First-principles data

Calculations on Mg5 Se1 Te4 in I4̄ with PET-OMat-S+D3(BJ) (machine-learned potential) yield an atomic volume of 31.4 Å³ per atom.